Calculated properties

compound	system	method	mean bond distance of Li to its bonded neighbours [Å]
wurtzite GaN with Li on 2.08% of the cation sites and Si on 4.17% of the cation sites	stress-free, one quasi-random Ga45Si2LiN48 cell	r²SCAN+rVV10	2.014